With DFT-LDA, we obtain for Cd substituting for Co (Cd_Co) in CsCl-type cobalt aluminide (1 in 16) a density of states within about 0.4 eV of the Fermi level of 0.565 states/eV per atom, a net spin moment of the cell of 0.006 μB and a largest spin moment on one atom of 0.001 μB.
Calculations on orthorhombic CaRhZn in Pnma with GGA-PBEsol yield a density of states within about 0.4 eV of the Fermi level of 0.431 states/eV per atom, a shear modulus (Hill average) of 29.80 GPa, a Young's modulus (Hill average) of 80.04 GPa, a Poisson's ratio (Hill average) of 0.343, a longitudinal speed of sound in a polycrystal of 4.487 km/s and a transverse speed of sound in a polycrystal of 2.195 km/s.
Calculations on O substituting for N (next to 3 Hf and 3 Ti) in HfZrTi2N4 in R-3m (6.25% O) with HSE yield a density of states within about 0.4 eV of the Fermi level of 0.310 states/eV per atom.
With HSE, we obtain for neutral interstitial Cu (Cu_i) in monoclinic SSe7Ta2W2 in Pm (24-atom cell) a density of states within about 0.4 eV of the Fermi level of 0.303 states/eV per atom.
With GGA-PBEsol, we obtain for neutral antisite Te on the Mo sublattice (Te_Mo) (site 1 of 2) in triclinic Mo2Te8VW in P1 (24-atom cell) a density of states within about 0.4 eV of the Fermi level of 0.580 states/eV per atom, a net spin moment of the cell of 0.000 μB and a largest spin moment on one atom of 0.000 μB.
Calculations on Hf substituting for U in UWB4 in Cmmm (1 in 4) with r²SCAN yield a density of states within about 0.4 eV of the Fermi level of 0.438 states/eV per atom, a spin polarisation near the Fermi level of 22.76 % and a largest spin moment on one atom of 1.713 μB.
With HSE, we obtain for a neutral native Nb interstitial (Nb_i) in monoclinic Nb2PdSe6 in C2/m (27-atom cell) a density of states within about 0.4 eV of the Fermi level of 0.221 states/eV per atom.
With HSE12s, we obtain for Sc6CuAuAl4 in I4/mmm a density of states within about 0.4 eV of the Fermi level of 0.443 states/eV per atom, a shear modulus (Hill average) of 49.75 GPa, a Young's modulus (Hill average) of 125.3 GPa, a Poisson's ratio (Hill average) of 0.259, a longitudinal speed of sound in a polycrystal of 5.756 km/s and a transverse speed of sound in a polycrystal of 3.283 km/s.
With AM05, we obtain for tetragonal Ni2Si3V in P-4m2 a density of states within about 0.4 eV of the Fermi level of 0.666 states/eV per atom.
Calculations on a neutral S monovacancy (V_S) (site 2 of 4) in orthorhombic MoNb2S8Ta in Pmm2 (24-atom cell) with r2SCAN+SOC yield a density of states within about 0.4 eV of the Fermi level of 0.401 states/eV per atom.
Calculations on tetragonal W2B (ditungsten boride) in I4/mcm with r²SCAN yield a density of states within about 0.4 eV of the Fermi level of 0.502 states/eV per atom.
Calculations on In substituting for Zn (In_Zn) in tetragonal FeIr2NiTa2Zn2 in P-4m2 (1 in 8) with GGA-PBEsol yield a density of states within about 0.4 eV of the Fermi level of 0.481 states/eV per atom and a net spin moment of the cell of 0.022 μB.
Calculations on Li substituting for Sn in Cu2SnTe3 in Cm (1 in 5) with GGA-PBEsol yield a density of states within about 0.4 eV of the Fermi level of 0.339 states/eV per atom.
Calculations on a neutral O interstitial in Fe4RhPt in F-43m (24-atom cell) with r2SCAN+rVV10 yield a density of states within about 0.4 eV of the Fermi level of 0.597 states/eV per atom, a spin polarisation near the Fermi level of -42.77 %, a net spin moment of the cell of 50.21 μB and a largest spin moment on one atom of 3.024 μB.
Calculations on N substituting for C (N_C) in rhombohedral B2CU in R-3m (1 in 6) with HSE yield a density of states within about 0.4 eV of the Fermi level of 0.260 states/eV per atom, a spin polarisation near the Fermi level of 12.61 %, a net spin moment of the cell of 11.61 μB and a largest spin moment on one atom of 1.731 μB.
With HISS, we obtain for a neutral Ga monovacancy (V_Ga) in orthorhombic Ga2Hf5Ir in Fmmm (32-atom cell) a density of states within about 0.4 eV of the Fermi level of 0.705 states/eV per atom.
Calculations on alpha-iron with DFT-LDA yield a density of states within about 0.4 eV of the Fermi level of 1.034 states/eV per atom, a spin polarisation near the Fermi level of 29.29 % and a largest spin moment on one atom of 1.990 μB. When it is measured, the ordered moment is 2.22 μB (bcc, for Fe, polarised neutron diffraction).
With HSE, we obtain for tetragonal Mn2B (dimanganese boride) in I4/mcm a density of states within about 0.4 eV of the Fermi level of 0.582 states/eV per atom.
With r²SCAN, we obtain for a neutral La monovacancy (V_La) (8-fold site) in tetragonal La4Mg3Zn in P4/mmm (32-atom cell) a density of states within about 0.4 eV of the Fermi level of 1.027 states/eV per atom.
Calculations on a neutral Ti monovacancy (V_Ti) (site 3 of 3) in hexagonal AlC4RuTi6 in P-6m2 (48-atom cell) with SOGGA11 yield a density of states within about 0.4 eV of the Fermi level of 0.419 states/eV per atom.
With r²SCAN, we obtain for a neutral Ir monovacancy (v_Ir) in monoclinic IrO5V in C2/c (28-atom cell) a density of states within about 0.4 eV of the Fermi level of 0.312 states/eV per atom, a spin polarisation near the Fermi level of -18.36 % and a largest spin moment on one atom of 0.756 μB.
With HISS, we obtain for Bi substituting for Si (Bi_Si) (site 1 of 7) in orthorhombic Si7Sn3 in Imm2 (1 in 21) a density of states within about 0.4 eV of the Fermi level of 0.122 states/eV per atom.
With HSE, we obtain for a neutral Mg vacancy (7-fold site) in Mg8Pd2Sn3 in Cmmm (26-atom cell) a density of states within about 0.4 eV of the Fermi level of 0.283 states/eV per atom.
Calculations on neutral antisite Ni on the Nb sublattice (Ni_Nb) in tetragonal NbNi2 in I4/mmm (27-atom cell) with DFT-LDA yield a density of states within about 0.4 eV of the Fermi level of 0.757 states/eV per atom.